Calculated properties

At the r2SCAN level, orthorhombic Ti2Ge3 (110) [Cmce, orthorhombic] shows a work function of 4.50 eV.